Computed values

## ZnSn₄ [Ccce, orthorhombic]
DFT (PBEsol) results
remark: doubtful
density of states N(E) averaged over approximately E_F ± 0.2 eV: 0.385 states/eV per atom

## Sr₂Zn₂Sb₂O [P6₃/mmc, hexagonal], neutral point defect Srᵢ, 42-atom cell, chemical potentials of the pure elements
PET-OMat-S (machine-learned potential) results
defect formation energy: 1.0 eV

## Ti5Co4Cu [P4/mmm]
EAM (force field) results
atomic volume: 14 Å³/atom

## YRu2Ga2C [P4/mmm], Cu substituting for Ru, 1 in 8
HSE12s results
density of states N(E) averaged over approximately E_F ± 0.4 eV: 0.332 states/eV per atom

## Rb₂PdBrCl₂I [Amm2, orthorhombic]
hybrid DFT (HSE06) results
atomic volume: 37 Å³/atom

## Sr₆SeTe₅(010) [C2/m, monoclinic], 20.8 Å thick
hybrid DFT (HSE06) results
electron affinity (EA): 2.5 eV

## Mg₂ZrRh [P4mm, tetragonal]
PET-MAD-S 1.6 (machine-learned potential) results
remark: doubtful: it relaxed to a cell whose proportions differ from the given one's by over 8%
min. optical phonon freq. at Γ (imag. as negative): 131.4 cm⁻¹

## ScHfAu4 [C2/m]
vdW-DF3-opt2 results
density of states N(E) averaged over approximately E_F ± 0.2 eV: 0.226 states/eV per atom